Simulation summary

1. Ca₂Sc₂Si₂O (I4/mmm), at T = 300 K: DFT-r2SCAN cubic anharmonic force as a percentage of the harmonic force at classical thermal displacements 14, four-phonon share of heat-carrying phonon scattering in per cent 7, wave-like tunneling share of κL in percent 2
2. BaSr2CaSb2O (I4mm), holes: r2SCAN + SOC (remark: The undoped crystal's own electrons and holes change the coefficient by 10 μV/K or more up to 10¹⁸ per cm³ at 900 K, and the second set's often at heavier doping and lower temperature too. Those values hang on the gap, and on giving electrons and holes the same relaxation time. r2SCAN usually makes a gap too narrow. HSE06 gives these bands a gap of 1.27 eV) S at carrier concentration 1e+18 cm⁻³ and T = 900 K 570 uV/K, S at carrier concentration 1e+19 cm⁻³ and T = 900 K 382 uV/K, S at carrier concentration 1e+20 cm⁻³ and T = 900 K 197 uV/K, S at carrier concentration 1e+21 cm⁻³ and T = 900 K 78 uV/K
3. Sr₆AsP₂N (P2₁/c): r2SCAN+rVV10 (remark: has imaginary modes) largest imaginary phonon frequency -29 cm⁻¹, highest phonon frequency ω_max 378 cm⁻¹, highest LO phonon frequency at Γ 378 cm⁻¹
4. BeSnSb₂ (I4̄2d), hole transport: HSE06 + SOC maximum PF/τ at 600 K with a Seebeck coefficient of at least 100 μV/K in magnitude 14 ×10¹⁰ W/(m K² s), maximum PF/τ at 900 K with a Seebeck coefficient of at least 100 μV/K in magnitude 29 ×10¹⁰ W/(m K² s)